DFT results

formula, space group, system, functional, remark, result
RuTi, "Pm-3m, No. 221", "Sc impurity, rich limits from the elemental reference phases or the onset of spontaneous vacancy formation, neglecting secondary compound phases", optB86b-vdW on r²SCAN geometries, the same calculation in r2SCAN missed its lab check; may not be converged with the cell's size; this route is in doubt, "activation energy for Ru-vacancy-mediated diffusion at equilibrium under Ru-rich conditions, referenced to the most stable site 10.20 eV; equilibrium activation energy for diffusion by the Ru vacancy mechanism, relative to its most stable site (Ti-rich limit) 5.61 eV"
Ru2Al3, "I4/mmm, No. 139", "Rh impurity, rich limits from the elemental reference phases or the onset of spontaneous vacancy formation, neglecting secondary compound phases", RPBE on r²SCAN geometries, the same calculation in r2SCAN missed its lab check; this route is in doubt, "activation energy for Ru-vacancy-mediated diffusion at equilibrium under Ru-rich conditions, referenced to the most stable site 5.25 eV; equilibrium activation energy for diffusion by the Al vacancy mechanism, relative to its most stable site (Ru-rich limit) 3.71 eV; equilibrium activation energy for diffusion by the Ru vacancy mechanism, relative to its most stable site (Al-rich limit) 3.57 eV; activation energy for Al-vacancy-mediated diffusion at equilibrium under Al-rich conditions, referenced to the most stable site 7.64 eV"
RuSi, "Pm-3m, No. 221", "Ti impurity, rich limits from the elemental reference phases or the onset of spontaneous vacancy formation, neglecting secondary compound phases", RPBE on r²SCAN geometries, the same calculation in r2SCAN missed its lab check; this route is in doubt, "activation energy for Ru-vacancy-mediated diffusion at equilibrium under Ru-rich conditions, referenced to the most stable site 6.05 eV; equilibrium activation energy for diffusion by the Ru vacancy mechanism, relative to its most stable site (Si-rich limit) 4.64 eV"